DFT results

Cr3N (P6322, No. 182), (0001) in-plane biaxial strain of -4.5% by HSE12s → density of states within about 0.2 eV of the Fermi level 0.572 states/eV per atom, energy relative to the unstrained cell 69.89 meV/atom, mean in-plane stress, positive in tension -27.50 GPa
ordered In0.2Ga0.8P0.2As0.8 (R3m, No. 160), at p = 3 GPa by r2SCAN → lowest optical phonon at the zone centre (negative if imaginary) 37.99 cm⁻¹
CuMgSr2 (P4mm, No. 99) by PET-OMAD-S (machine-learned potential) → elastic constant C44 10.17 GPa, Poisson's ratio (Hill average) 0.263, longitudinal speed of sound in a polycrystal 3.334 km/s, transverse speed of sound in a polycrystal 1.891 km/s, elastic Debye temperature 200.7 K
RbTaO3 (R-3) by MACE-MPA-0 (machine-learned potential) → energy of formation -2.77 eV per atom
Ti4GeC2P (P-6m2, No. 187) by PBEsol → energy of formation -1.01 eV per atom
VInO4 (Cmcm, No. 63) by SCAN (remark: doubtful: it includes the strain energy of another functional's geometry) → energy of formation -2.29 eV per atom
Na2LaO6I (R-3), +1% biaxial strain in the (11-20) plane by LDA → computed smallest direct gap 2.551 eV
WTaSe3S (Pm, No. 6) by r2SCAN+rVV10 → computed band gap 0.00 eV
Sn2GaAlBa (I-4m2, No. 119) by LDA → density of states within about 0.2 eV of the Fermi level 0.438 states/eV per atom
Ti2CuGe (P4/mmm) by r2SCAN → density of states within about 0.2 eV of the Fermi level 0.914 states/eV per atom, mean Fermi velocity 2.654 10⁵ m/s
Pt5Fe (Cmmm, No. 65) by r2SCAN → density of states within about 0.2 eV of the Fermi level 0.731 states/eV per atom, spin polarisation near the Fermi level -14.97 %, largest spin moment on one atom 3.570 μB
Ag3CrSe4 (P-43m, No. 215) by PBEsol+SOC → computed band gap 0.00 eV